Simulation summary

Crystal, Symmetry, Functional, ΔE relative to the P3m1 ordered structure (33% unlike pairs) [meV atom⁻¹]
hexagonal Ga₂AlP₃, P6₃mc, PET-MAD-S 1.6+D3(BJ) (machine-learned potential), 0.125